Calculated properties

compound; space group; system; theory; result
LiLuPdSn; F-43m; on the lattice of LiLuNiSn; SG4; min. optical phonon freq. at Γ (imag. as negative) 161.2 1/cm
AlGa2Fe3; P4/mmm; -; PET-OMat-S (machine-learned potential); min. optical phonon freq. at Γ (imag. as negative) 124.1 1/cm
PtTe5; Cmmm; at 3 GPa; r2SCAN+rVV10; min. optical phonon freq. at Γ (imag. as negative) 32.81 1/cm
wurtzite cadmium selenide; P63mc; +2% biaxial strain in the (10-10) plane, other dimensions held; r²SCAN; min. optical phonon freq. at Γ (imag. as negative) 37.36 1/cm
PtRu4Ti; F-43m; -; GGA-PBEsol; min. optical phonon freq. at Γ (imag. as negative) -104.7 1/cm
zirconium trisulfide; P21/m; +0.75% uniaxial strain along [100]; MACE-MPA-0+D3(BJ) (machine-learned potential); min. optical phonon freq. at Γ (imag. as negative) 60.88 1/cm
CuAg2Nb; P4/mmm; -; HSE; min. optical phonon freq. at Γ (imag. as negative) 96.08 1/cm
La2Se3; R-3c; -; GGA-PBEsol; "min. optical phonon freq. at Γ (imag. as negative) 44.10 1/cm; direction-averaged lattice contribution to the thermal conductivity at room temperature 1.506 W/mK; 300 K lattice thermal conductivity (LTC) transverse to the c axis 1.486 W/mK; lattice thermal conductivity in the c direction at room temperature 1.545 W/mK; isotopically pure lattice thermal conductivity κ_pure at room temperature, averaged over x, y and z 1.513 W/mK"
γ-nitrogen; -; at 3 GPa; HSE06+D3; min. optical phonon freq. at Γ (imag. as negative) 75.67 1/cm
CuPd2Mg6; P-3m1; -; PET-MAD-S 1.6 (machine-learned potential); min. optical phonon freq. at Γ (imag. as negative) 38.02 1/cm
AlP; P42/mnm; -; PET-OMAD-S (machine-learned potential); min. optical phonon freq. at Γ (imag. as negative) 48.73 1/cm
chalcopyrite CuGaSe2; I-42d; +1.6% uniaxial strain along [100]; CHGNet 0.3.0+D3(BJ) (machine-learned potential); min. optical phonon freq. at Γ (imag. as negative) 51.40 1/cm
Cs2MnCl4Br2; I4/mmm; -; GGA-PBEsol; min. optical phonon freq. at Γ (imag. as negative) 43.28 1/cm
InZn2Ti3; Cmmm; -; r²SCAN; min. optical phonon freq. at Γ (imag. as negative) 127.8 1/cm
molybdenum disulfide; P42/mnm; -; LDA; min. optical phonon freq. at Γ (imag. as negative) -68.82 1/cm
rutile-type ruthenium dioxide; -; +1.5% biaxial strain in the (110) plane; SevenNet-l3i5 (machine-learned potential); min. optical phonon freq. at Γ (imag. as negative) 133.5 1/cm
double perovskite La2MgGeO6; -; +3% uniaxial strain along [11-20]; r²SCAN; "min. optical phonon freq. at Γ (imag. as negative) 49.16 1/cm; ⟨ε∞⟩ 4.384; directionally averaged long-wavelength refractive index 2.094"
lithium metatitanate; Cmmm; -; GGA-PBEsol; "min. optical phonon freq. at Γ (imag. as negative) -125.9 1/cm; ⟨ε∞⟩ 5.012; directionally averaged long-wavelength refractive index 2.239"
Ba2H3Br; P-3m1; +4.5% shear strain between [11-20] and [1-100]; AM05; "min. optical phonon freq. at Γ (imag. as negative) 65.26 1/cm; ⟨ε∞⟩ 4.466; directionally averaged long-wavelength refractive index 2.113"
ScTiPt4Al2; P4/mmm; -; GGA-PBEsol; min. optical phonon freq. at Γ (imag. as negative) -53.60 1/cm
Ga5InN6; P3m1; -; MACE-MPA-0+D3(BJ) (machine-learned potential); min. optical phonon freq. at Γ (imag. as negative) 59.32 1/cm
TlLiRbSb; R3m; -; PET-OMat-S (machine-learned potential); "min. optical phonon freq. at Γ (imag. as negative) 49.75 1/cm; direction-averaged lattice contribution to the thermal conductivity at room temperature 0.554 W/mK; 300 K lattice thermal conductivity (LTC) transverse to the c axis 0.694 W/mK; lattice thermal conductivity in the c direction at room temperature 0.273 W/mK; isotopically pure lattice thermal conductivity κ_pure at room temperature, averaged over x, y and z 0.564 W/mK"
MoNb4C2N3; P-6m2; -; MACE-MPA-0 (machine-learned potential); min. optical phonon freq. at Γ (imag. as negative) 80.37 1/cm
copper(I) selenide; Pn-3m; -; GGA-PBEsol; min. optical phonon freq. at Γ (imag. as negative) -40.90 1/cm